Computed values

We ran r²SCAN on AlGa3Sb3P (space group R3m) and found that its directional harmonic mean hole mass ⟨1/m<sub>h</sub>*⟩⁻¹ is 0.131 m₀, its highest Γ-point phonon frequency of the simulation cell is 374.8 1/cm and its energy of mixing ΔE<sub>mix</sub> (reference states: Ga<sub>4</sub>Sb<sub>3</sub>P and Al<sub>4</sub>Sb<sub>3</sub>P, both in space group P-43m) is 2.770 meV/atom. When Ti2Pt2NiCuAl2 (space group P-4m2) (-3% uniaxial strain along [001]) is calculated with SG4, the volume is 13.9 Å³/atom. When PbSiS4 (space group I-4) is calculated with PET-OMat-S (machine-learned potential), the formation enthalpy is -0.33 eV per atom. We ran HSE on NiW<sub>2</sub>Ta<sub>3</sub> (space group P4/mmm, No. 123) and found that its volume is 16.0 Å³/atom. We ran r²SCAN on AuAgTi (space group I4mm, No. 107) and found that its volume is 17.0 Å³/atom. We ran r²SCAN on Au<sub>2</sub>IrMg<sub>3</sub> (space group P4/mmm, No. 123) and found that its DOS near E<sub>F</sub> (about ±0.2 eV) is 0.260 states/eV per atom, its direction-averaged Drude plasma frequency is 6.353 eV, its intraband plasma energy for polarisation parallel to the basal plane is 6.087 eV, its ħω_p,c is 6.855 eV, its ρ<sub>0λ</sub> averaged over transport directions is 12.60 10⁻¹⁶ Ω m² and its bulk resistivity × MFP, basal plane is 13.46 10⁻¹⁶ Ω m². When GaZn<sub>2</sub>CaSi (space group I-4m2, No. 119) is calculated with HSE, the formation enthalpy is -0.24 eV per atom. When ordered Cd<sub>0.75</sub>Hg<sub>0.25</sub>TlCl (space group I-42m, No. 121) is calculated with LDA (remark: doubtful: it includes the strain energy of another functional's geometry), the energy of mixing ΔE<sub>mix</sub> (reference states: HgTlCl and CdTlCl, both in space group P4/nmm) is -6.971 meV/atom. We ran r²SCAN on CrWN (space group P4/nmm, No. 129) and found that its formation enthalpy is -0.15 eV per atom. When LiCaAs (space group P4/nmm) is calculated with HSE03, the calculated minimum vertical band gap is 1.671 eV. When Al<sub>2</sub>GaMn (space group I4/mmm, No. 139) is calculated with HSE (remark: doubtful; without LO-TO splitting), the highest-frequency Γ mode without LO–TO splitting is 294 1/cm. We ran SevenNet-0 (machine-learned potential) on Cs<sub>2</sub>SbO<sub>3</sub>F (space group I4mm, No. 107) and found that its arithmetic mean of the Voigt and Reuss shear moduli is 18.77 GPa, its VRH Young's modulus is 44.55 GPa, its elastic constant C<sub>11</sub> is 104.4 GPa, its elastic constant C<sub>12</sub> is 24.16 GPa, its elastic constant C<sub>13</sub> is 13.78 GPa and its elastic constant C<sub>33</sub> is 11.50 GPa. We ran PET-OMAD-S (machine-learned potential) on CdBe<sub>4</sub>Te<sub>5</sub> (space group I-4m2, No. 119) and found that its volume is 24.3 Å³/atom. We ran r²SCAN on V<sub>2</sub>Ta<sub>4</sub>C<sub>3</sub> (space group P3m1, No. 156) (at the lattice parameters of Ta<sub>4</sub>Nb<sub>2</sub>C<sub>3</sub>) and found that its DOS near E<sub>F</sub> (about ±0.2 eV) is 0.360 states/eV per atom. We ran GGA-PBEsol on Mn6N (space group P-31m) and found that its volume is 9.7 Å³/atom. We ran GGA-PBEsol on ordered Cd<sub>0.6</sub>Mg<sub>0.4</sub>Se<sub>0.4</sub>Te<sub>0.6</sub> (space group R3m, No. 160) and found that its arithmetic mean of the Voigt and Reuss shear moduli is 13.37 GPa, its VRH Young's modulus is 36.31 GPa, its elastic constant C<sub>11</sub> is 64.32 GPa, its elastic constant C<sub>12</sub> is 33.10 GPa and its elastic constant C<sub>13</sub> is 29.77 GPa. We ran rVV10 on ordered GaSe<sub>0.5</sub>S<sub>0.5</sub> (space group P3m1, No. 156) (ε = +1.5% along [1-100], all other strain components zero) and found that its strain energy per atom is 1.556 meV/atom and its stress along the uniaxial loading direction (positive for tension) is 1.370 GPa. When Ti2MoAlC2 (space group P3m1) is calculated with HSE03, the DOS near E<sub>F</sub> (about ±0.4 eV) is 0.309 states/eV per atom. When Pd<sub>5</sub>Co (space group Cmmm, No. 65) is calculated with PET-OMat-S (machine-learned potential), the incompressibility is 155 GPa. We ran TM on PtMgP (space group P-6m2, No. 187) and found that its formation enthalpy is -0.56 eV per atom. When B20 ruthenium monosilicide (ε = +1% along [110], all other strain components zero) is calculated with PET-MAD-S 1.6 (machine-learned potential), the strain energy per atom is 0.961 meV/atom and the stress along the uniaxial loading direction (positive for tension) is 2.519 GPa. When BeMgSe<sub>2</sub> (space group I-42d, No. 122) is calculated with PET-OMAD-S (machine-learned potential), the arithmetic mean of the Voigt and Reuss shear moduli is 26.31 GPa, the VRH Young's modulus is 68.68 GPa, the elastic constant C<sub>11</sub> is 89.24 GPa, the elastic constant C<sub>12</sub> is 46.95 GPa, the elastic constant C<sub>13</sub> is 47.40 GPa and the elastic constant C<sub>33</sub> is 70.68 GPa. When scandium phosphate (ScPO<sub>4</sub>) (space group P2<sub>1</sub>/c, No. 14) is calculated with mTASK, the directional harmonic mean hole mass ⟨1/m<sub>h</sub>*⟩⁻¹ is 1.150 m₀. We ran HSE on ZnCaBaSe<sub>3</sub> (space group Cmcm, No. 63) and found that its calculated VBM–CBM gap is 2.79 eV. We ran r²SCAN+rVV10 on Al<sub>2</sub>Ni<sub>4</sub>ZrSc (space group P-6m2, No. 187) and found that its formation enthalpy is -0.61 eV per atom. When ordered CdS<sub>0.5</sub>Te<sub>0.5</sub> (space group P3m1, No. 156) is calculated with GGA-PBEsol, the min. optical phonon freq. at Γ (imag. as negative) is 30.20 1/cm, the direction-averaged lattice contribution to the thermal conductivity at 300 K is 4.040 W m-1 K-1, the basal-plane (⊥ c) lattice thermal conductivity at T = 300 K is 4.333 W m-1 K-1, the c-axis lattice thermal conductivity at 300 K is 3.452 W m-1 K-1 and the directionally averaged lattice thermal conductivity at 300 K without isotope scattering is 4.103 W m-1 K-1. We ran GGA-PBEsol on Ce3SnO8 (space group Pm-3m) and found that its directional harmonic mean hole mass ⟨1/m<sub>h</sub>*⟩⁻¹ is 2.428 m₀ and its highest Γ-point phonon frequency of the simulation cell is 584.0 1/cm. We ran PET-OMAD-S (machine-learned potential) on BaCsSbBr<sub>6</sub> (space group P312, No. 149) and found that its arithmetic mean of the Voigt and Reuss shear moduli is 2.49 GPa, its VRH Young's modulus is 6.79 GPa, its elastic constant C<sub>11</sub> is 17.62 GPa, its elastic constant C<sub>12</sub> is 12.29 GPa, its elastic constant C<sub>13</sub> is 7.53 GPa and its elastic constant C<sub>33</sub> is 5.93 GPa. We ran WC on CaSc2O4 (space group Fd-3m) and found that its calculated VBM–CBM gap is 3.72 eV. We ran GGA-PBEsol on W<sub>5</sub>Ti<sub>2</sub> (space group R-3m, No. 166) and found that its DOS near E<sub>F</sub> (about ±0.2 eV) is 0.806 states/eV per atom, its arithmetic mean of the Voigt and Reuss shear moduli is 95.47 GPa, its VRH Young's modulus is 254.6 GPa, its elastic constant C<sub>11</sub> is 372.4 GPa, its elastic constant C<sub>12</sub> is 196.4 GPa and its elastic constant C<sub>13</sub> is 185.2 GPa. We ran AM05 on ruthenium sesquisilicide (Ru<sub>2</sub>Si<sub>3</sub>) (space group P6<sub>3</sub>/mmc, No. 194) and found that its formation enthalpy is -0.34 eV per atom. We ran r²SCAN on ordered Cd<sub>0.75</sub>Zn<sub>0.25</sub>O (space group P-43m, No. 215) ((110) in-plane biaxial strain of -1%) and found that its min. optical phonon freq. at Γ (imag. as negative) is 72.56 1/cm.